Calculated properties

| Compound | Symmetry | System | Method | Remark | Result |
|---|---|---|---|---|---|
| orthorhombic MgAgSc<sub>2</sub> | Cmcm | - | LAK | doubtful: it includes the strain energy of another functional's geometry | formation energy from the elements -0.1 eV atom⁻¹ |
| trigonal Ga<sub>2</sub>B<sub>2</sub>N<sub>3</sub>Sb | P3m1 | - | r²SCAN+rVV10 | - | near-Fermi-level density of states (DOS, window half-width ≈ 0.2 eV) 0.165 states/eV per atom |
| ZnTi2O4 | Fd-3m | +2% biaxial strain in the (111) plane, other dimensions held | r2SCAN meta-GGA | - | near-Fermi-level density of states (DOS, window half-width ≈ 0.4 eV) 0.606 states/eV per atom; strain energy per atom 10.51 meV atom⁻¹; ⟨σ<sub>∥</sub>⟩ (tension positive) 7.838 GPa |
| orthorhombic Al<sub>3</sub>WTi<sub>2</sub> | Cmmm | - | PET-OMat-S (machine-learned potential) | - | formation energy from the elements -0.3 eV atom⁻¹ |
| K2BaSnI6 | R3 | at 4 GPa | vdW-DF-C09 | - | computed energy gap 2.7 eV |
| monoclinic CdMgSe<sub>2</sub> | C2/m | on the lattice of MgPbSe2 | r2SCAN meta-GGA | - | average nearest-neighbour interatomic distance 2.904 Å; average Cd-site bond length (6 nearest neighbors) 2.951 Å |
| tetragonal GaY<sub>2</sub>CdO | P4/mmm | - | DFT (PBEsol) | - | formation energy from the elements -1.2 eV atom⁻¹ |
| tetragonal Al<sub>4</sub>NPAs<sub>2</sub> | P-4m2 | - | HSE06 hybrid DFT | - | computed minimum direct energy gap 1.443 eV; median of the energy distribution of optical transitions 5.902 eV |
| tetragonal InPt<sub>4</sub>La<sub>2</sub>Si<sub>3</sub> | P-4m2 | - | r2SCAN meta-GGA | - | V/N 19 Å^3/atom |
| monoclinic Pd<sub>2</sub>F<sub>5</sub> | C2/c | - | DFT (PBEsol) | - | near-Fermi-level density of states (DOS, window half-width ≈ 0.4 eV) 0.513 states/eV per atom |
| tetragonal PbCo<sub>4</sub>Mn<sub>3</sub> | P4/mmm | - | SevenNet-l3i5 (machine-learned potential) | doubtful: it relaxed to a cell whose proportions differ from the given one's by over 8% | Hill-averaged shear modulus G<sub>H</sub> 54.90 GPa; isotropic Young's modulus in the Voigt–Reuss–Hill (VRH) scheme 144.3 GPa; C11 198.1 GPa; C12 120.3 GPa; C13 121.6 GPa; C33 121.2 GPa |
| Si2S3Se | P-1 | P-1 order with 50% unlike pairs | rev-vdW-DF2 | - | orientationally averaged effective hole mass (harmonic average) 1.388 m_0; energy relative to the Cm ordering 0.082 meV atom⁻¹ |
| C4H8N2O4 | C2/m | +1.2% shear strain between [100] and [010] | rVV10 | doubtful | m<sub>e</sub>* 1.82 m_0 |
| tetragonal Ni<sub>2</sub>Fe<sub>2</sub>Co<sub>3</sub>Mn | P-4m2 | - | DFT (PBEsol) | not the ground state | C44 173.5 GPa; Voigt-Reuss-Hill Poisson ratio ν<sub>VRH</sub> 0.314; polycrystalline longitudinal sound velocity 7.002 km/s; polycrystalline transverse sound velocity 3.647 km/s; elastic-constant Debye temperature T<sub>D</sub> 555.5 K |
| monoclinic TiZrHf<sub>2</sub>O<sub>8</sub> | C2/m | +1.5% biaxial strain in the (001) plane | evGW0@r²SCAN | - | computed minimum direct energy gap 4.707 eV |
| rhombohedral TaLaBa<sub>2</sub>O<sub>6</sub> | R-3 | - | AM05 | - | orientationally averaged effective hole mass (harmonic average) 1.892 m_0 |
| orthorhombic AlHg<sub>2</sub>RbTe<sub>4</sub> | I222 | - | PET-OMAD-S+D3(BJ) (machine-learned potential) | doubtful: it relaxed to a cell whose proportions differ from the given one's by over 8% | formation energy from the elements -0.4 eV atom⁻¹ |
| MoWS<sub>3</sub>Se | - | nanosheet | WC | doubtful | E<sub>vac</sub> − E<sub>CBM</sub> 4.2 eV |
| trigonal Al<sub>4</sub>In<sub>2</sub>P<sub>3</sub>Sb<sub>3</sub> | P3m1 | -3% biaxial strain in the (0001) plane, other dimensions held | SG4 | - | computed energy gap 0.0 eV |
| Au2Co2TeO6 | C2/m | +4.5% biaxial strain in the (010) plane | OFR2 | - | near-Fermi-level density of states (DOS, window half-width ≈ 0.4 eV) 0.169 states/eV per atom; spin polarization P close to the Fermi level -39.38 %; largest single-site spin moment (m<sub>max</sub>) 2.595 μ_B |
| Zr2AuAl3 | R-3m | - | GW (G0W0@PBE) | - | near-Fermi-level density of states (DOS, window half-width ≈ 0.2 eV) 0.652 states/eV per atom |
| orthorhombic NiIrFeV | Pmmm | +0.5% biaxial strain in the (001) plane | r2SCAN meta-GGA | doubtful | near-Fermi-level density of states (DOS, window half-width ≈ 0.2 eV) 0.485 states/eV per atom; average Fermi velocity 3.685 10⁵ m/s; spin polarization P close to the Fermi level -66.80 %; largest single-site spin moment (m<sub>max</sub>) 2.820 μ_B; strain energy per atom 0.526 meV atom⁻¹; ⟨σ<sub>∥</sub>⟩ (tension positive) 1.509 GPa |
| tetragonal Pd<sub>3</sub>CuSr<sub>2</sub>P<sub>4</sub> | P-4m2 | - | SOGGA11 | - | near-Fermi-level density of states (DOS, window half-width ≈ 0.2 eV) 0.379 states/eV per atom |
| NbMoSi2C4 | P3m1 | P3m1 order with 30% unlike pairs | PET-OMat-S (machine-learned potential) | - | elastic-constant Debye temperature T<sub>D</sub> 530.5 K |
| rhombohedral Cu<sub>3</sub>NiCo<sub>4</sub> | R-3m | +1% biaxial strain in the (10-10) plane | r2SCAN meta-GGA | - | total magnetic moment per atom 1.0 μB per atom |
| rhombohedral SrB<sub>2</sub>MnO<sub>6</sub> | R-3 | spins parallel | DFT (PBEsol) | - | largest single-site spin moment (m<sub>max</sub>) 2.738 μ_B |
| rhombohedral OsCsF<sub>6</sub> | R-3m | +1% uniaxial strain along [1-100], other dimensions held | AM05 | - | largest single-site spin moment (m<sub>max</sub>) 1.954 μ_B; strain energy per atom 0.141 meV atom⁻¹; uniaxial stress (+ tensile, − compressive) 0.236 GPa |
| Hf3SnSe7Te | P3m1 | - | r²SCAN+rVV10 | - | V/N 26 Å^3/atom |
| monoclinic C<sub>2</sub>H<sub>6</sub>Zn | P2<sub>1</sub>/c | - | HSE12 | - | computed minimum direct energy gap 6.111 eV |
| tetragonal CuRh<sub>4</sub>Sc<sub>5</sub> | P4/mmm | +3% shear strain between [100] and [001] | r2SCAN meta-GGA | - | average nearest-neighbour interatomic distance 2.759 Å; minimum first-shell coordination distance d<sub>min</sub> of Sc 2.754 Å; longest center-to-vertex distance in the Sc coordination polyhedron 2.836 Å |
| cubic Pt<sub>6</sub>RuMn | Fm-3m | - | SevenNet-l3i5 (machine-learned potential) | - | V/N 15 Å^3/atom |
| tetragonal TiLi<sub>2</sub>Ag<sub>2</sub>S<sub>4</sub> | I-42m | -2% uniaxial strain along [001] | r2SCAN meta-GGA | - | V/N 21 Å^3/atom |